{"formula": "Sr8Ir4Co3Pt", "sg": "#160", "xc": "SevenNet-l3i5 (machine-learned potential)", "enthalpy of formation [eV per atom]": -0.21}
{"formula": "SnGe8C", "sg": "Cm", "xc": "GGA-PBEsol", "enthalpy of formation [eV per atom]": 0.24}